- MnCaGe (P-62m): r2SCAN density 4.42 g/cm³, energy above competing phases 100 meV/atom, cohesive energy 3.58 eV/atom, states at Fermi level 0.05 per eV per atom
- Na2CoCl4 (Fd-3m), double counting: following, kelvin: 1200: PBEsol+DMFT at 1200 K, paramagnetic paramagnet's gap by DMFT 4.6 eV, paramagnet's largest lasting local moment along one axis by DMFT 2.9 μB, largest instantaneous local moment along one axis by DMFT 2.90 μB
- La6Ba2O11 (R-3m): HSE06 theoretical band gap 4.1 eV
- SnPt2GeTe2 (P-1): r²SCAN+rVV10 net magnetic moment 0.0 μB/atom
- Be3V2B (P6_3/mmc): r2SCAN spin polarisation of the current, negative for the minority spin 0.0 %
- MnRb2S2 (Ibam): r²SCAN+rVV10 net magnetic moment 0.0 μB/atom
- YLiS2 (Cmmm): HSE06 theoretical band gap 2.8 eV
- elpasolite Cs2NaYF6 (Fm-3m): PBE0 net magnetic moment 0.0 μB/atom